First-principles data

the reaction MoO2Br2* + SiH3* → MoO2Br* + SiH3Br* on Si-terminated Mo5Si3(110); r²SCAN+rVV10//rev-vdW-DF2 (remark: this method puts whole depositions too far uphill); ΔE_rxn (species adsorbed separately) 0.26 eV
clean TiN(100), C atom (in C10H24N3W; bonded to N and 3 C; one of 2 alike) of the adsorbed product of the step W(NtBu)2(NMe2)2 → W(NtBu)2(NMe2)* + NMe2*, adsorption density 0.86 nm⁻²; r²SCAN+rVV10 (remark: the product may have lower forms); C-N bond distance 1.44 Å; d_C-C 1.53 Å; height h above the top non-H atom of the adsorbate-free slab 4.1 Å
reaction Si2H6* → 2 SiH3* on Si-terminated NbSi2(10-12) precovered with 3.9 N(CH3)2 per nm², surface cell area 1.53 nm²; harmonic transition-state theory on optB88-vdW//rev-vdW-DF2 (remark: the same calculation in rev-vdW-DF2 missed its lab check on clean surfaces' barriers; the layer rearranges into a higher form than its reference, and a lower one may exist; an adsorbed state may be short-lived; an earlier saddle may be higher); log10 of the forward rate constant in s⁻¹ at 200 °C 8.3; log10 of the forward rate constant in s⁻¹ at 300 °C 8.9; log10 of the forward rate constant in s⁻¹ at 400 °C 9.3
CdF2 (111) surface, reaction Cd* + F* + SiBr4(g) → CdBr* + SiFBr3(g) at a top Cd atom (originally bonded to 7 F), 1.50 nm² surface cell; rev-vdW-DF2//r²SCAN+rVV10 (remark: not checked against measurements); ΔE_rxn for the ligand-uptake step -1.46 eV
α-Al2O3 [R-3c], C_{O}-Zn_{Al} complex, charge +2, spin 1/2, about C1 symmetry, nucleus: O with 4 Al at 1.84 to 1.97 Å, 2.62 Å from the atom with the most spin; PBEsol on HSE06 geometries; isotropic hyperfine parameter a for ¹⁷O -8.87 MHz; electron–nuclear dipolar coupling constant T for ¹⁷O (A∥ = A_iso + 2T) -5.05 MHz; ¹⁷O NQCC 2.05 MHz; Voronoi spin population of the atom 0.031 electrons
hydroxylated wurtzite ZnO(0001), with 5.6 bridging OH per nm², C atom (in C5H13InNO; bonded to 3 H and N; one of 2 alike) of the adsorbed product of the step O-InMe(dmp)* + H2O → O-In(OH)(dmp)* + CH4 (earlier: InMe2(dmp) binds at O-H and loses Me as CH4; dmp = 3-dimethylaminopropyl), coverage 0.92 per nm²; r²SCAN ΔSCF on r²SCAN+rVV10 geometries (remark: not checked against measurements; the slab has an unscreened polarization field; the product may have lower forms); core-level C 1s binding-energy shift (relative to C bonded to 3 H and N in gaseous InMe2(dmp)) -2.35 eV; initial-state part of the C 1s shift (relative to C bonded to 3 H and N in gaseous InMe2(dmp)) -1.25 eV; final-state (screening) part of the C 1s shift (relative to C bonded to 3 H and N in gaseous InMe2(dmp)) -1.10 eV
the reaction CH3CH2C* → CH3CHC* + H* on Si/Ti-terminated C54-TiSi2(131) (axes a < b < c); harmonic transition-state theory on RPBE//rev-vdW-DF2; log10 of the forward rate constant in s⁻¹ at 200 °C 8.5; log10 of the forward rate constant in s⁻¹ at 300 °C 9.4; log10 of the forward rate constant in s⁻¹ at 400 °C 10.0; log10 of the backward rate constant in site⁻¹ s⁻¹ at 300 °C and unit coverages 9.3
the reaction Rh(C2H4)2(acac)(g) + 7/2 N2H4(g) → Rh(s) + 7 HCN(g) + 2 CO(g) + 11 H2(g), acac: acetylacetonate; optB88-vdW//rev-vdW-DF2 (remark: this method missed its lab check, putting depositions too far uphill); E_elec(products) − E_elec(reactants) 10.51 eV; ΔG_rxn (200 °C, each gas at 1 bar) -2.64 eV; ΔG_rxn (300 °C, each gas at 1 bar) -4.77 eV; ΔG_rxn (400 °C, each gas at 1 bar) -6.92 eV
a-In-Ga-O (cation ratio In:Ga = 1:2), O atom (bonded to 3 In and 1 Ga; 3.16 Å from the defect) at an O vacancy holding one H (charge +1; as H on metal; the missing O was bonded to 2 Ga; nearest metals Ga at 1.8 Å, Ga at 2.0 Å, Ga at 2.7 Å, In at 3.3 Å and In at 3.6 Å); LAK on r²SCAN geometries (remark: such values missed their lab check; a learned potential made the glass); ¹⁷O quadrupole coupling C_Q (eQV_zz/h) 1.30 MHz
O vacancy near the interface of SiO2 on polar 4H-SiC surfaces, 2.6 Å into the amorphous SiO2 from interface 2, the C face, (000-1), of 4H-SiC against SiO2, total charge 0, reaction: Si-Si + H2O → Si-OH + H-Si; RPBE (remark: one path at one site in one model; the top is that of the reactants' approach, before the bond breaks; the bond breaks after this top; not checked against measurements); energy of the transition state with respect to the neutral site plus free H2O 1.56 eV
β-Si3N4(0001) surface terminated with 6.0 NH2 and 6.0 NH per nm², band of the Si-N stretch of NH2 bonded to Si (mixed with the Si-N stretch of NH2 bonded to Hf and Si; 2 modes per cell) at the reacting site before the step N-HfCl2(NH2)* + NH3 → N-HfCl(NH2)2* + HCl (earlier: HfCl4 binds at N-H and loses Cl as HCl, then NH3 replaces the grafted group's Cl with NH2, releasing HCl), cell area 1.5 nm²; r²SCAN+rVV10 (remark: such values missed their lab check in r2SCAN+rVV10; less sure, as it couples to atoms that were held); harmonic frequency ω of the band's lowest-frequency mode 814 cm^-1; upper end of the band's harmonic frequency range 819 cm^-1
α-cristobalite SiO2(101) with 4.9 single silanols per nm², band of the symmetric Si-C stretch of CH3 bonded to Si (mixed with the symmetric Si-O stretch of O bonded to two Si; one mode per cell) at the reacting site before the step O-SiMe3* + WF6 → O-WF5* + SiMe3F (earlier: SiMe3(NMe2) binds at O-H and loses NMe2 as HNMe2), 1.6 nm² cell; r²SCAN+rVV10 (remark: such values missed their lab check in r2SCAN+rVV10; less sure, as it couples to atoms that were held); harmonic wavenumber 600 cm^-1; harmonic frequency ω of the deuterated analog (D for H) 545 cm^-1